According to binary-encounter-Bethe (BEB) theory on G0W0 levels//ωB97X-D3(BJ), gaseous TiF2(NMe2) (name: (dimethylamido)difluorotitanium) (remark: not checked against measurements) has a 10 eV total electron ionisation (EI) cross-section of 0.195 Å², a 12 eV total electron ionisation (EI) cross-section of 0.565 Å², a 15 eV total electron ionisation (EI) cross-section of 1.43 Å², a 20 eV total electron ionisation (EI) cross-section of 4.24 Å², a 30 eV total electron ionisation (EI) cross-section of 8.60 Å² and a 50 eV total electron ionisation (EI) cross-section of 12.6 Å².
According to binary-encounter-Bethe (BEB) theory on G0W0 levels//ωB97X-D3(BJ), gaseous TeS2 (name: tellurium disulfide) (remark: not checked against measurements) has a 10 eV total electron ionisation (EI) cross-section of 0.275 Å², a 12 eV total electron ionisation (EI) cross-section of 1.52 Å², a 15 eV total electron ionisation (EI) cross-section of 4.03 Å², a 20 eV total electron ionisation (EI) cross-section of 7.35 Å², a 30 eV total electron ionisation (EI) cross-section of 11.2 Å² and a 50 eV total electron ionisation (EI) cross-section of 13.4 Å².
At the binary-encounter-Bethe (BEB) theory on G0W0 levels//ωB97X-D3(BJ) level, gaseous AlCl2(NHMe) (name: dichloro(methylamido)aluminium) (remark: not checked against measurements) shows a 10 eV total electron ionisation (EI) cross-section of 0.0236 Å², a 12 eV total electron ionisation (EI) cross-section of 0.281 Å², a 15 eV total electron ionisation (EI) cross-section of 1.94 Å², a 20 eV total electron ionisation (EI) cross-section of 5.54 Å², a 30 eV total electron ionisation (EI) cross-section of 10.4 Å² and a 50 eV total electron ionisation (EI) cross-section of 14.2 Å².
At the binary-encounter-Bethe (BEB) theory on G0W0 levels//ωB97X-D3(BJ) level, gaseous Te(OH)(OEt) (name: ethoxo(hydroxo)tellurium) (remark: not checked against measurements) shows a 10 eV total electron ionisation (EI) cross-section of 0.492 Å², a 12 eV total electron ionisation (EI) cross-section of 1.19 Å², a 15 eV total electron ionisation (EI) cross-section of 2.76 Å², a 20 eV total electron ionisation (EI) cross-section of 5.89 Å², a 30 eV total electron ionisation (EI) cross-section of 10.4 Å² and a 50 eV total electron ionisation (EI) cross-section of 14.0 Å².
At the binary-encounter-Bethe (BEB) theory on G0W0 levels//ωB97X-D3(BJ) level, gaseous SbMe2(SMe) (name: (methanethiolato)dimethylantimony) (remark: not checked against measurements) shows a 10 eV total electron ionisation (EI) cross-section of 0.626 Å², a 12 eV total electron ionisation (EI) cross-section of 1.94 Å², a 15 eV total electron ionisation (EI) cross-section of 4.37 Å², a 20 eV total electron ionisation (EI) cross-section of 8.99 Å², a 30 eV total electron ionisation (EI) cross-section of 14.9 Å² and a 50 eV total electron ionisation (EI) cross-section of 18.9 Å².
At the binary-encounter-Bethe (BEB) theory on G0W0 levels//ωB97X-D3(BJ) level, gaseous GeCl2(thf) (name: dichloro(tetrahydrofuran)germanium) (remark: not checked against measurements) shows a 10 eV total electron ionisation (EI) cross-section of 0.141 Å², a 12 eV total electron ionisation (EI) cross-section of 1.03 Å², a 15 eV total electron ionisation (EI) cross-section of 3.84 Å², a 20 eV total electron ionisation (EI) cross-section of 9.01 Å², a 30 eV total electron ionisation (EI) cross-section of 16.4 Å² and a 50 eV total electron ionisation (EI) cross-section of 22.2 Å².
At the binary-encounter-Bethe (BEB) theory on G0W0 levels//ωB97X-D3(BJ) level, gaseous WCl5(thf) (name: pentachloro(tetrahydrofuran)tungsten) (remark: not checked against measurements) shows a 10 eV total electron ionisation (EI) cross-section of 0.163 Å², a 12 eV total electron ionisation (EI) cross-section of 1.23 Å², a 15 eV total electron ionisation (EI) cross-section of 5.49 Å², a 20 eV total electron ionisation (EI) cross-section of 13.7 Å², a 30 eV total electron ionisation (EI) cross-section of 24.9 Å² and a 50 eV total electron ionisation (EI) cross-section of 33.7 Å².